Within r2SCAN+SOC, C12H17N3O2S (Pc, monoclinic) is found to have a band gap E_g including spin-orbit coupling (r2SCAN) of 3.62 eV.